First-principles data

r2SCAN meta-GGA predicts that MoPt2 in Cmcm has a mean Bader basin volume (Mo) of 12.6 Å³ and a mean Bader basin volume (Pt) of 16.5 Å³.
r2SCAN meta-GGA gives Mg12RhZn6 in #148 an electrons per atom (filled shells, Rh 4d) of 8.9, a band centre from the Fermi level (filled shells, Rh 4d) of -2.54 eV, an electrons per atom (filled shells, Zn 3d) of 10 and a band centre from the Fermi level (filled shells, Zn 3d) of -7.63 eV.
r2SCAN meta-GGA gives TiIrCuZn in I-4m2 an absorption of a small sphere in water (400 to 700 nm) of 11 μm²/μm³ and an absorption of a small sphere in water (700 to 1350 nm) of 3.5 μm²/μm³.
r2SCAN meta-GGA predicts that Y5Ge4 in #64 has a mean interband ε2 from 800 to 2500 nm of 23.
r2SCAN meta-GGA gives Eu2Cu(SO4)2(OH)4 in P21/c a shear modulus of 29.7 GPa, a Young's modulus of 77.5 GPa, a Poisson ratio of 0.30, a density of 4.47 g/cm³, a hydrostatic bulk modulus of 64.7 GPa and a universal anisotropy index of 0.54.
r2SCAN meta-GGA predicts that CaMg5Rh2 in #71 has an interband ε2 (0.5 eV) of 87, an interband ε2 (0.75 eV) of 44, an interband ε2 (1 eV) of 30, an interband ε2 (1.25 eV) of 26, an interband ε2 (1.5 eV) of 21 and an interband ε2 (2 eV) of 11.
r2SCAN+U shifted to the HSE06 gap gives CrRhSbO6 in #102 a refractive index at 589 nm (across c) of 2.04 and a refractive index at 589 nm (along c) of 2.06.
r2SCAN meta-GGA gives AgAuZn6 in #187 a nearest neighbours (Zn–Zn) of 2.71 Å, a nearest neighbours (Ag–Zn) of 2.73 Å and a nearest neighbours (Au–Zn) of 2.75 Å.
HSE06 hybrid DFT predicts that C13H18ClNO2 in P-1 has a calculated band gap of 3.83 eV.
r2SCAN meta-GGA predicts that LaCo2Zn9 in I41/amd has a resistivity times mean free path along worst axis of 45.3 ×10⁻¹⁶ Ω m².
r2SCAN+rVV10 predicts that C2H4O6P2Sn2 in #14 has an energy above hull of 9 meV/atom, a cohesive energy of 4.81 eV/atom, a density of 3.61 g/cm³ and a formation energy with spin-orbit coupling of -1.313 eV/atom.
r2SCAN+rVV10 gives Zn2P2Se6 in #148 a shear modulus of 18.2 GPa, a Young's modulus of 46.0 GPa, a Poisson ratio of 0.26, a density of 4.86 g/cm³, a hydrostatic bulk modulus of 25.4 GPa and a universal anisotropy index of 4.0.
r2SCAN+rVV10 predicts that Ca2Ga2Se2S3 in #164 has a hole mass (in the ab plane) of 0.94 m_e.
r2SCAN meta-GGA predicts that Sc3CoSn2 in Pnma has a formation energy of -0.57 eV/atom.
r2SCAN meta-GGA gives Sr2Au3Ga4Sn in #115 a colour CIELAB (L*) of 82, a colour CIELAB (a*) of 0.00, a colour CIELAB (b*) of 6 and a colour CIELAB (C*) of 6.
r2SCAN meta-GGA gives Cu3MgTe4 in #215 a mean Bader charge (Cu) of 0.11 e, a mean Bader charge (Mg) of 1.62 e and a mean Bader charge (Te) of -0.49 e.